Calculated properties

Si-doped rutile TiO₂ (1 Si replacing Ti in 8 formula units), pseudomorphic (110) layer on IrO₂, SG Cm, ideal rutile axes a ≤ b, monodomain, 0 K, const. strain / DFT-LDA (remark: the same calculation in r2SCAN+rVV10 missed its lab check; for one orientation of the dopants; the cell is polar, so this may be a frozen ferroelectric's response; undoped rutile TiO2 comes out much too soft) / cross-plane relative permittivity ε_r from the D–E chord between ±1 MV/cm: 61.7 / P_ind normal to the film (E = 1 MV/cm, stiffer sense): 5.28 μC cm⁻² / out-of-plane energy storage density at 1 MV/cm (stiffer polarity): 2.63 J/cm³
Sn at the Cu/rock-salt TaN coincidence interface (Cu(111) ∥ TaN(111), Ta-terminated), solute coverage 1 atom per 0.72 nm², 13:9 coincidence cell, 13.9° rotation, TaN strained -2.3% and -2.3% / RPBE (remark: the same calculation in r2SCAN missed its lab check; an idealized interface, with no sites tried inside the TaN; the partner has distorted; the conductor would break within itself first) / effect of solute on work of separation, per solute atom, Rice-Wang (positive = cohesion-enhancing, negative = embrittling), TaN-side fracture surface carrying the solute: -1.23 eV
reaction Ru(CH2CHCH2)(CH2CCH2)(cod)* → Ru(CH2CHCH2)(cod)* + CH2CCH2* on Ru(0001), cod: 1,5-cyclooctadiene / harmonic transition-state theory on optB88-vdW//rev-vdW-DF2 (remark: the same calculation in rev-vdW-DF2 missed its lab check on barriers; the barrier may be far too high, as the path may not begin at the reactant's lowest pose) / base-10 logarithm of the per-site reverse rate constant in s⁻¹ at 300 °C and unit coverages: 4.6
InAs (F-43m) with C on 6.25% of the As sites (1.1×10²¹ cm⁻³), periodic array of neutral dopants, at the undoped r2SCAN+rVV10 lattice, no spin-orbit coupling / LAK on r2SCAN geometries (remark: not checked against measurements) / number of valence-band holes per acceptor: 1
Al₂O₃/GaN(0001), O atom (bonded to 3 Al at 1.72 to 1.89 Å; 3.7 Å from the defect's centre; 2.9 Å into the amorphous Al2O3 from the interface at the Ga face (0001) of GaN) at an O vacancy (charge 0; 2.7 Å into the amorphous Al2O3 from the interface at the Ga face (0001) of GaN) in a stack / PBEsol ΔSCF on HSE06 geometries (remark: atoms' shifts narrowly missed their lab check; one small model of the interface; the glass has partly ordered) / ΔE_B(O 1s) relative to the same atom in the defect-free system: -0.03 eV / initial-state term of ΔE_B(O 1s) relative to the same atom in the defect-free model: 0.00 eV / final-state (screening) contribution to the O 1s binding energy shift relative to the same atom in the defect-free structure: -0.03 eV
gaseous WSCl, name: chlorosulfidotungsten / ωB97M-V//ωB97X-D3(BJ) (remark: not checked against measurements) / IP_vert: 8.97 eV / adiabatic ionization energy: 8.29 eV / EA_vert: 2.12 eV
gas-phase dissociative ionization e⁻ + ZnMe(SMe) → Zn(SMe)⁺ + CH3 + 2 e⁻ / PBE0-D3(BJ)//ωB97X-D3(BJ) (remark: not checked against measurements) / thermochemical threshold E_th(0 K): 10.78 eV
rearranged form of bare β-Si3N4(0001), after replacing 2 N by 3 O at 1.3 places per nm², reaction 2 N(surface) + 3 H2O(g) → 3 O(surface) + 2 NH3(g), surface area of 1.50 nm² per cell / RPBE//r2SCAN+rVV10 (remark: not checked against measurements; a rebuilt layer, which a real surface needn't reach; its edge-sharing tetrahedra may be unusually reactive) / integral reaction energy at this coverage, averaged from zero coverage: -4.41 eV / incremental reaction energy, averaged from 0.7 per nm² up to this coverage: -4.71 eV
H-covered 3C-SiC(001)-2×1, reaction CH3(g) + H* → CH4(g) (abstraction by a radical) at a surface Si atom, 1.52 nm² cell / ωB97M-V//r2SCAN+rVV10 (remark: r2SCAN+rVV10 missed its lab check on barriers) / activation barrier relative to the adsorbed state: 0.33 eV / ΔE‡ measured from the infinitely separated reactants: 0.15 eV / reverse barrier from the adsorbed products: 1.17 eV / overall energy barrier including desorption (largest rise from any state to a later one): 0.33 eV
monoclinic ZrO2 (P21/c), F on O's site next to interstitial H, charge +1, spin 1/2, on the O site with 3 Zr at a mean 2.09 Å, about C1 symmetry, nucleus: Zr with 7 O at 2.07 to 2.31 Å, 3.31 Å from the atom with the most spin / r2SCAN on HSE06 geometries (remark: hardly checked against measurements for such a metal; this charge is never the stable one; much of the isotropic part may be the PAW potential's error; the isotropic part is numerically unsure by about 3 MHz; the orbital term is left out, and may be large; the isotropic part lacks core polarization; in a test radical the isotropic part was over 25% off the all-electron value) / isotropic component of the ⁹¹Zr hyperfine tensor: 10.7 MHz
a-SiO₂ surface at a coverage of 4.1 OH/nm², band of the rock of CH3 bonded to Si (the 2nd highest in wavenumber of 3 such; one mode per cell) at the reacting site before the step O-H* + O-SiMe2(NMe2)* → (O)2SiMe2* + HNMe2 (earlier: SiMe2(NMe2)2 binds at O-H and loses NMe2 as HNMe2), in-plane cell area of 1.5 nm² / DFT (PBEsol) (remark: such values missed their lab check in r2SCAN+rVV10; one small patch, and a learned potential made the glass) / band position (harmonic approximation): 710 1/cm
gaseous RuBr(CO)2, name: bromodicarbonylruthenium / ωB97M-V//ωB97X-D3(BJ) (remark: not checked against measurements; unsure, as CCSD(T) disagrees) / EA_ad: 2.56 eV
SiCl₄/wz-ZnO(101̄0) (clean), adsorbed as the whole molecule, 0.75 per square nanometre / RPBE-D3//r2SCAN+rVV10 (remark: not checked against measurements; at best metastable, as a reacted form is lower in r2SCAN+rVV10) / adsorption energy E_ads (negative = exothermic): -0.52 eV
amorphous indium gallium zinc oxide with an atomic ratio of In:Ga:Zn = 1:3:2, O atom (bonded to 1 In, 1 Ga and 1 Zn at 1.78 to 2.12 Å), no defects, quench #2 / r2SCAN with semicore states (remark: such values missed their lab check; a learned potential made the glass) / ¹⁷O quadrupolar coupling constant C_Q: 4.68 MHz
Al adatom on Al/Nb-terminated D022 Al3Nb(112), non-reconstructed surface / DFT (PBEsol) (remark: not checked against measurements; uses lower magnetic states in which it wasn't relaxed) / effective formation energy at 300 °C relative to the stoichiometric bulk crystal: 0.81 eV
adsorbed Si₂H₆ on the silicon-terminated (111) surface of C54-phase TiSi₂ already bearing 10.3 chlorine adatoms per square nanometer, in-plane cell area 1.36 nm² / RPBE//rev-vdW-DF2 (remark: the same calculation in rev-vdW-DF2 missed its lab check on clean surfaces; the surface itself rearranges; the layer rearranges into a lower form than its reference; an adsorbed state may be short-lived; it may split as it lands; the layer has a lower arrangement that the search missed; may include a further rebuilding of the surface; it binds differently on the clean surface) / change in adsorption energy relative to the clean surface (positive = weaker binding): -0.03 eV
gas-phase dissociative ionization e⁻ + Ir(MeCp)(CO)2 → Ir(CO)2⁺ + MeCp + 2 e⁻ / r2SCAN-D4//ωB97X-D3(BJ) (remark: not checked against measurements; a ground state's spin is unsure) / thermochemical threshold E_th(0 K): 12.55 eV
gas-phase reaction B(nBu)Cl2 → BHCl2 + C4H8, C4H8: 1-butene / r2SCAN-D4//PBE0-D3(BJ) (remark: the same calculation in ωB97M-V missed its lab check) / enthalpy of activation at 298 K (one step): 147.3 kJ/mol
one Ti adatom on free-standing monolayer 1H-MoS₂ with a 21.8° pentagon-heptagon tilt boundary containing S-S bonds, adsorbed state, 120-atom supercell of the sheet / HSE06+rVV10 on r2SCAN+rVV10 geometries (remark: the cell has a second, opposite boundary) / top filled electronic level, measured from the vacuum level on the side where the atom sits: -5.80 eV / ε_LUMO relative to E_vac on the atom's side: -5.43 eV
splitting of the silicon–hydrogen bond of SiH(SiH₃)₂–H (a cluster mimicking silicon) by the F⁻ anion in water, with 3 extra explicit water molecules and 1 M etchant, via an associative route / ωB97M-V/SMD//B3LYP-D4 (remark: this method missed its lab check; the change with temperature is unreliable) / ΔG‡(80 °C, largest rise from reactants or any earlier minimum): 127.2 kJ/mol / log10 of the per-bond transition state theory rate in s⁻¹ at 80 °C in 1 M etchant: -5.9
atomic N on the hydroxylated monoclinic HfO₂(001) surface carrying 7.6 bridging OH groups per nm², θ = 0.95 nm⁻² / r2SCAN+rVV10 (remark: a bond of the surface opens) / surface distortion energy: 3.21 eV / adsorbate-surface interaction energy relative to the deformed fragments: -4.80 eV / dispersion component of the adsorption energy from the nonlocal correlation functional: -0.13 eV / ΔZPVE upon adsorption: 0.11 eV / harmonic wavenumber of the highest-frequency adsorbate mode: 1198 1/cm
Ta(HF)(NH)F4 adsorbed on N-terminated ε-TaN(10-11) / rev-vdW-DF2 (remark: this method missed its lab check; a bond is so stretched that an adsorbate may be little more than its pieces; some starts fell apart, so it may be short-lived) / formation energy relative to Ta(s), HF(g), NH₃(g) and H₂(g): -8.83 eV
aq. reaction producing Si(OH)(CH₃)₂(OSiH₃) + SiH₃(OH) from Si(CH₃)₂(OSiH₃)₂ + H₂O, 1 mol dm⁻³ in pure water, undissociated forms, no explicit solvent / r2SCAN-D4/SMD//B3LYP-D4 (remark: checked against only a few measurements) / ΔG at 25 °C: 7.0 kJ/mol
rutile-type TiO₂ with 1 Al on the Ti sublattice and 1 F on the O sublattice per 8-formula-unit cell, monodomain (001) epilayer, +2% biaxial strain, most stable arrangement identified, sp. gr. Cm, ideal rutile crystal axes a ≤ b, constant-strain conditions at 0 K / DFT-LDA (remark: the same calculation in r2SCAN+rVV10 missed its lab check; the cell is polar, so this may be a frozen ferroelectric's response; r2SCAN+rVV10 missed a lab check of how strain shifts anatase's soft mode; undoped rutile TiO2 comes out much too soft) / electric-field-induced polarisation at 1 MV/cm along the softer of the two film-normal directions: 12.26 μC cm⁻² / energy density ∫E dP on charging to 1 MV/cm in the softer of the two out-of-plane directions: 5.77 J/cm³